crystal & symmetry & method & remark & energy of mixing from WN and TaN in the I41md structure [meV/atom] \\
\hline
monoclinic N$_4$Ta$_3$W & #5 & TM & doubtful: it includes the strain energy of another functional's geometry & 6.336 \\
monoclinic N$_2$TaW & #7 & RPA@r2SCAN & - & 12.52 \\